Computed values

Task: estimate the r²SCAN result for Mg2MoO8Sc2W (C2/m) (remark: not the ground state; doubtful: the cells may be in different spin or electronic states, so their differences needn't come from the stated change).
Answer: E_form -2.77 eV/atom

Task: estimate the r²SCAN result for Cd8Se5Te3 (P3m1).
Answer: E_form -0.67 eV/atom

Task: estimate the optB86b-vdW result for Fr2Li3I2Br3 (C2/m) (remark: doubtful: it includes the strain energy of another functional's geometry).
Answer: E_form -1.77 eV/atom

Q: What does GGA-PBEsol give for Cu2MgPbTe4 (I-42m)?
A: The E_form is -0.21 eV/atom.

Task: estimate the RPA@r²SCAN result for AlLaSi2 (P-3m1).
Answer: E_form -0.51 eV/atom

Q: What does PET-MAD-S 1.6 (machine-learned potential) give for Y3Sc2Al2N7 (R-3m)?
A: The E_form is -1.75 eV/atom.

Q: What does r²SCAN give for Au2Mg3Pt (P4/mmm)?
A: The E_form is -0.70 eV/atom.

Q: What does RPA@r²SCAN give for HgSnSe (P3m1)?
A: The E_form is -0.20 eV/atom.

Task: estimate the r²SCAN+SOC result for LuHf3Pd4 (Cm) (remark: doubtful: it includes the strain energy of another functional's geometry).
Answer: E_form -0.74 eV/atom

Q: What does MS-PBEl give for LaScCS (R3m)?
A: The E_form is -1.19 eV/atom.

Task: estimate the PET-OMat-S (machine-learned potential) result for Ga2Rh2Sn (P-3m1).
Answer: E_form -0.45 eV/atom

Task: estimate the DFT-LDA result for As2In5N3 (R-3m) (remark: doubtful: it includes the strain energy of another functional's geometry).
Answer: E_form 0.12 eV/atom

Q: What does AM05 give for Al2Ga5P3Sb4 (R3m) (remark: doubtful: it includes the strain energy of another functional's geometry)?
A: The E_form is -0.19 eV/atom.

Task: estimate the r²SCAN result for CuNiSr2 (R3m).
Answer: E_form -0.04 eV/atom

Task: estimate the r²SCAN result for H4OY2 (R-3m).
Answer: E_form -1.40 eV/atom

Q: What does r²SCAN give for Au2CaSe2SiTe2 (C2) (remark: doubtful: the cell's symmetry or starting geometry may have kept it from a lower structure)?
A: The E_form is -0.57 eV/atom.